Calculated properties

complex of a regular Si–Si bond and added H close to the Si(001)–SiO2 interface (structural model 3), 1.6 Å deep in Si, measured from interface 1; TASK (remark: one site in one model; one charge is only metastable; the passivant doesn't stay bonded at the defect; the defect moves or rebonds away from this site; the same calculation in HSE06 missed its lab check); (+1/0) charge transition level above the Si VBM -0.06 eV
Si (Fd-3m) with As on 0.463% of the Si sites (2.3×10²⁰ cm⁻³), periodic array of neutral dopants, at the undoped r2SCAN lattice, no spin-orbit coupling; r²SCAN (remark: the same calculation in HSE06 missed its lab check); Fermi level position above the VBM 0.889 eV; m*_e,opt 0.318 mₑ; ω_p (unscreened) 0.998 eV
germanium-doped GaAs (F-43m) with a dopant concentration of 8.1×10²⁰ atoms/cm³ (3.7% of the gallium replaced), periodic charge-neutral doping, pristine r2SCAN lattice constants, SOC not included; TASK on r²SCAN geometries (remark: not checked against measurements; its carriers are neither clearly free nor bound); conduction valley offset ΔE_L from the band edge (undoped host) 0.337 eV
Sb(SiMe3)3 adsorbed on α-cristobalite SiO2(101) with 4.9 single silanols per nm², adsorbed as the whole molecule, 0.61 per square nanometre; r²SCAN+rVV10; deformation energy of the surface 0.17 eV; ΔE_def of the adsorbate 0.06 eV; interaction energy (E_int) of the distorted fragments, adsorbate and surface -1.13 eV; nonlocal vdW term of the adsorption energy -0.56 eV
antipolar orthorhombic (Pbca) Hf0.5Zr0.5O2 with In on 18.8% of the cation sites and compensating vacancies on 4.69% of the O sites, stress-free, one quasi-random Hf13Zr13In6O61 cell; HSE06 on r²SCAN+rVV10 geometries (remark: not checked against measurements; the polar phase is strongly distorted; a more distorted form of the stress-free polar phase is lower); ΔE_HOMO relative to the polar Pca2_1 phase, aligned at the anions -0.02 eV; ΔE_C relative to the polar Pca21 phase (aligned at the anions) -0.40 eV
CuAl [C2/m], W(Al), Al site, Wyckoff position 4i, nearest neighbor Cu at 2.50 Å, β = 125°; r²SCAN (remark: not checked against measurements); formation energy relative to the most stable W site in the extreme Cu-rich limit, where a native defect has zero formation energy 1.23 eV; formation energy relative to the most stable W site in the extreme Al-rich limit, where a native defect has zero formation energy 2.14 eV; formation energy relative to the most stable W site, at the midpoint of the chemical potential range 1.69 eV
Mn at the Σ3 (112)[1-10] symmetric tilt grain boundary in fcc Rh, substituting on the most open Rh site, one solute atom per 0.71 nm²; r²SCAN (remark: this method missed its lab check); E_seg relative to a substitutional site in bulk Rh (negative if bound) 0.01 eV
Cu2O(100) with a bridging OH density of 5.6 nm⁻², as a model of the native oxide on Cu, reaction Ru(tmm)(CO)3 → Ru(tmm)(CO)2* + CO (Ru(tmm)(CO)3 = tricarbonyl(trimethylenemethane)ruthenium) at a full inhibitor layer of (dimethylamino)trimethylsilane (bound by SiMe3(NMe2) + H* → SiC3H9* + C2H7N; 2.8 per nm²), less one molecule per cell,, surface cell area 1.43 nm²; r²SCAN+rVV10; partial charge of the reacting O atom at the transition state from Bader analysis -1.19 e; partial charge of the reacting Ru atom at the transition state from Bader analysis 0.83 e; partial charge of the reacting C atom at the transition state from Bader analysis 0.97 e
unimolecular decomposition of SeOF3(g) to SeOF2(g) and F(g); CCSD(T)//ωB97X-D3(BJ) (remark: not checked against measurements); BDE at 0 K 0.75 eV
gas-phase ion-pair dissociation e⁻ + ZnCl(NSi2H6) → Zn(NSi2H6)⁺ + Cl⁻ + e⁻; r²SCAN-D4//ωB97X-D3(BJ) (remark: not checked against measurements); 0 K thermochemical limit for the reaction 9.23 eV
reaction 2 Co(iPr-dad)2(g) + 9 AlH3(N(CH3)3)(g) → Co2Al9(s) + 9 N(CH3)3(g) + 12 C2H4(g) + 8 HCN(g) + 35/2 H2(g), iPr-dad: 1,4-diisopropyl-1,4-diazabutadiene; ωB97M(2) with measured sublimation enthalpies and rev-vdW-DF2's formation energy of the solid (remark: the same calculation in ωB97M-V missed its lab check); enthalpy of reaction at 298 K 16.31 eV
In(acac)3 adsorbed on α-Al2O3(0001), hydroxylated to 15.3 bridging OH per nm², adsorbed as the whole molecule, 0.73 per square nanometre; r²SCAN+rVV10; Q_Bader(adsorbate), net -0.07 e; vacuum level shift ΔE_vac due to adsorption -0.17 eV